Calculated properties

rVV10 run on C7H9NO2Se (space group P1) finished: V/N = 9.8 Å^3/atom